| crystal | case | functional | remark | nuclear quadrupole coupling constant C_Q of ¹⁷O [MHz] |
|---|---|---|---|---|
| glassy InGaZnO4 | O atom (bonded to 2 In and 2 Zn; 2.39 Å from the defect) at an O vacancy holding one H (charge +1; as H on metal; the missing O was bonded to 2 In and 1 Zn; nearest metals In at 2.1 Å, In at 2.1 Å, Zn at 2.3 Å, Ga at 2.9 Å and Zn at 3.1 Å) | HSE06 on r2SCAN geometries | such values missed their lab check; a learned potential made the glass; the structure isn't a minimum in HSE06 | 2.58 |